First-principles data

Calculations on Sr4PBiS (I4mm) with SCAN+rVV10 yield an average volume per atom of 34.9 A^3/atom.